Calculated properties

Compound	Case	Method	Result
two-atom system of uncharged F and Ar in free space	sign convention: + for a positive Ar end, state: lowest found	scalar-relativistic r²SCAN	dipole moment (0.8 Å apart) -1.00 D; dipole moment (0.9 Å apart) -0.85 D; dipole moment (1 Å apart) -0.63 D; dipole moment (1.1 Å apart) -0.56 D; dipole moment (1.2 Å apart) -0.65 D; dipole moment (1.3 Å apart) -0.36 D
two-atom system of uncharged In and Pb in free space	sign convention: + for a positive Pb end, state: lowest found	scalar-relativistic r²SCAN	dipole moment (0.4 Å apart) 0.50 D; dipole moment (0.45 Å apart) 0.49 D; dipole moment (0.5 Å apart) 3.01 D; dipole moment (0.6 Å apart) 1.30 D; dipole moment (0.7 Å apart) 0.14 D; dipole moment (0.8 Å apart) -0.27 D
gaseous MoClBr	name: bromochloromolybdenum	ωB97M-V without VV10//ωB97X-D3(BJ)	dipole moment 2.74 D
an isolated pair of neutral Si and Tc atoms	lowest electronic state found, positive if the Tc end is positive	scalar-relativistic r²SCAN	dipole moment (1.1 Å apart) 1.91 D; dipole moment (1.2 Å apart) 2.03 D; dipole moment (1.3 Å apart) 1.20 D; dipole moment (1.4 Å apart) 0.52 D; dipole moment (1.5 Å apart) -0.04 D; dipole moment (1.6 Å apart) 0.59 D
gaseous V(O)Me3	-	PBE0-D3(BJ)	dipole moment 2.36 D; HOMO energy -8.24 eV; calculated HOMO-LUMO gap 6.10 eV; zero-point energy 281.9 kJ/mol; standard entropy at 298 K 385 J/(mol K); harmonic wavenumber of the strongest infrared band 1127 cm-1
gaseous WBr4	-	PBE0-D3(BJ)	dipole moment 0.00 D; HOMO energy -6.43 eV; calculated HOMO-LUMO gap 3.37 eV; zero-point energy 8.4 kJ/mol; standard entropy at 298 K 412 J/(mol K); harmonic wavenumber of the strongest infrared band 286 cm-1
gaseous CuCl	-	ωB97X-D3(BJ)	dipole moment 5.57 D
gaseous Ti(CF3)(OMe)3	name: trimethoxo(trifluoromethyl)titanium	ωB97M-V without VV10//ωB97X-D3(BJ)	dipole moment 4.75 D
gaseous CrMe2	name: dimethylchromium	ωB97M-V without VV10//ωB97X-D3(BJ)	dipole moment 2.60 D
two-atom system of uncharged Pd and Xe in free space	sign convention: + for a positive Xe end, state: lowest found	scalar-relativistic r²SCAN	dipole moment (0.35 Å apart) -3.76 D; dipole moment (0.4 Å apart) -4.19 D; dipole moment (0.45 Å apart) -4.36 D; dipole moment (0.5 Å apart) 0.39 D; dipole moment (0.6 Å apart) 0.25 D; dipole moment (0.7 Å apart) 0.81 D
gaseous Rh(hfac)(chd)	chd: 1,3-cyclohexadiene, hfac: hexafluoroacetylacetonato	PBE0-D3(BJ)	dipole moment 3.84 D; HOMO energy -6.61 eV; calculated HOMO-LUMO gap 4.24 eV; zero-point energy 507.5 kJ/mol; standard entropy at 298 K 581 J/(mol K); harmonic wavenumber of the strongest infrared band 1235 cm-1
gaseous AlH2(OiPr)	name: dihydrido(isopropoxo)aluminium	ωB97M-V without VV10//ωB97X-D3(BJ)	dipole moment 0.99 D
gaseous Si(CH3)2(N(CH3)2)(N(CH2)(CH3))	-	ωB97X-D3(BJ)	dipole moment 1.29 D
gaseous BMeI	name: iodo(methyl)boron	ωB97M-V without VV10//ωB97X-D3(BJ)	dipole moment 1.40 D
gaseous HfF4(NHMe2)	-	PBE0-D3(BJ)	dipole moment 5.67 D; HOMO energy -8.99 eV; calculated HOMO-LUMO gap 8.39 eV; zero-point energy 272.8 kJ/mol; standard entropy at 298 K 445 J/(mol K); harmonic wavenumber of the strongest infrared band 618 cm-1
gaseous Cu2(C8H17N2O)2 (C8H17N2O has SMILES COC(=NC(C)C)[N-]C(C)C)	from the crystal with space group P-1, 4 formula units per primitive cell	rev-vdW-DF2	dipole moment 1.07 D; mean Cu-N bond length 1.871 Å; mean bridged Cu-Cu distance 2.445 Å
gaseous ZrCpF3	name: (cyclopentadienyl)trifluorozirconium	ωB97M-V without VV10//ωB97X-D3(BJ)	dipole moment 3.37 D
gaseous Rh(acnac)3	acnac: 4-methylamino-3-penten-2-onato	PBE0-D3(BJ)	dipole moment 2.69 D; HOMO energy -5.12 eV; calculated HOMO-LUMO gap 4.49 eV; zero-point energy 1221.2 kJ/mol; standard entropy at 298 K 758 J/(mol K); harmonic wavenumber of the strongest infrared band 1570 cm-1
gaseous Si(OMe)3(OCH2CF3)	name: trimethoxy(2,2,2-trifluoroethoxy)silane	ωB97M-V without VV10//ωB97X-D3(BJ)	dipole moment 2.45 D
gaseous TeMeCl	-	PBE0-D3(BJ)	dipole moment 2.45 D; HOMO energy -6.20 eV; calculated HOMO-LUMO gap 3.99 eV; zero-point energy 98.6 kJ/mol; standard entropy at 298 K 314 J/(mol K); harmonic wavenumber of the strongest infrared band 376 cm-1
gaseous Mo(EtCp)	name: (ethylcyclopentadienyl)molybdenum	ωB97M-V without VV10//ωB97X-D3(BJ)	dipole moment 1.14 D
gaseous FeBr2(CO)4	name: dibromotetracarbonyliron	ωB97M-V without VV10//ωB97X-D3(BJ)	dipole moment 0.00 D
gaseous ZrCl3(NCO)	name: trichloro(isocyanato)zirconium	ωB97M-V without VV10//ωB97X-D3(BJ)	dipole moment 0.26 D
gaseous SiMe(NH2)	name: amido(methyl)silicon	ωB97M-V without VV10//ωB97X-D3(BJ)	dipole moment 1.80 D
gaseous CH3N(CH3)CH2CHCH2	-	PBE0-D3(BJ)	dipole moment 0.52 D; HOMO energy -6.29 eV; calculated HOMO-LUMO gap 6.16 eV; zero-point energy 403.8 kJ/mol; standard entropy at 298 K 352 J/(mol K)
an isolated pair of neutral Co and Ge atoms	lowest electronic state found, positive if the Ge end is positive	scalar-relativistic r²SCAN	dipole moment (2 Å apart) -0.95 D
gaseous Ta(nPr)F4	-	PBE0-D3(BJ)	dipole moment 2.16 D; HOMO energy -8.75 eV; calculated HOMO-LUMO gap 6.58 eV; zero-point energy 267.5 kJ/mol; standard entropy at 298 K 442 J/(mol K); harmonic wavenumber of the strongest infrared band 649 cm-1
gaseous GeCl3OCH3	-	ωB97X-D3(BJ)	dipole moment 1.75 D
two-atom system of uncharged Na and Rh in free space	sign convention: + for a positive Rh end, state: lowest found	scalar-relativistic r²SCAN	dipole moment (1.1 Å apart) -2.96 D; dipole moment (1.2 Å apart) -2.81 D; dipole moment (1.3 Å apart) -2.77 D; dipole moment (1.4 Å apart) -2.83 D; dipole moment (1.5 Å apart) -2.98 D; dipole moment (1.6 Å apart) -2.94 D
gaseous InMe(PH3)	name: methyl(phosphine)indium	ωB97M-V without VV10//ωB97X-D3(BJ)	dipole moment 1.72 D
gaseous InH3(C2H4)	-	PBE0-D3(BJ)	dipole moment 2.28 D; HOMO energy -7.73 eV; calculated HOMO-LUMO gap 6.67 eV; zero-point energy 185.4 kJ/mol; standard entropy at 298 K 338 J/(mol K); harmonic wavenumber of the strongest infrared band 1786 cm-1
gaseous CH2NHMe	name: methylaminomethyl radical	ωB97M-V without VV10//ωB97X-D3(BJ)	dipole moment 1.28 D